r2SCAN meta-GGA run on antipolar Pbca-ZrO₂ with 6.25% of the host cations replaced by lanthanum and 1.56% of the oxygen sites left vacant to compensate, in-plane lattice fixed to the polar phase's (111) plane at -2% biaxial strain, most stable orientation of this phase, one Zr₃₀La₂O₆₃ special quasirandom structure (remark: not checked against measurements) finished: min(apc, bpc, cpc) = 5.039 Å, intermediate edge length of the pseudocubic cell = 5.102 Å, longest pseudocubic lattice constant = 5.265 Å